Compound, Symmetry, System, Method, Remark, Result
Ti3Ta2, P3m1, -, DFT-PBE, -, average DOS within approximately ±0.2 eV of the Fermi level 1.397 states/eV per atom
Ca3LaSi8, P-4m2, in the unit cell of Ca3LaGe8, DFT-PBE, doubtful, average DOS within approximately ±0.4 eV of the Fermi level 0.351 states/eV per atom
NaFeSn, P63/mmc, -, DFT-PBE, not the ground state, cell volume per atom 19.5 Å3/atom
BaBeTe2, R-3m, -, revPBE, doubtful: the cell is unstable against strain in DFT, incompressibility 62 GPa
CdZn2Te3, C2221, -, PET-OMAD-S+D3(BJ) (machine-learned potential), -, modulus of rigidity (Hill average) 20.26 GPa; polycrystalline Young's modulus (Hill) 53.73 GPa; Poisson's ratio from the Hill-averaged bulk and shear moduli 0.326; aggregate compressional wave velocity V_P 3.614 km s⁻¹; shear sound speed (polycrystalline) 1.837 km s⁻¹; Θ_D (elastic) 199.8 K
Hg2Cd, I4/mmm, -, DFT-PBEsol, -, cell volume per atom 22.5 Å3/atom
PrRu3B2, P6/mmm, -, DFT-PBEsol, -, total magnetic moment per atom 0.21 μ_B/atom
Ta2O5, Cmmm, -, DFT (LDA), -, lowest q = 0 optical phonon frequency ν_opt (minus sign if imaginary) 18.50 cm^-1